Simulation summary

According to r2SCAN, bismuth(III) azide in P1̄ has a density of 3.93 g/cm³, an energy above competing phases of 601 meV/atom and a cohesive energy of 3.95 eV/atom.
At the r2SCAN level, Ta3GeC in Cmcm shows a density of 14.35 g/cm³, an energy above competing phases of -3 meV/atom, a cohesive energy of 7.64 eV/atom and a states at Fermi level of 0.36 per eV per atom.
According to r2SCAN, AgMg₂InS₄ in Pmn2₁ has a density of 3.51 g/cm³, an energy above competing phases of 14 meV/atom and a cohesive energy of 3.68 eV/atom.
According to r2SCAN, NiZr₁₂Sn₃O₃₂ in Fmm2 (spin polarisation off) has a density of 6.19 g/cm³ and a cohesive energy of 6.76 eV/atom.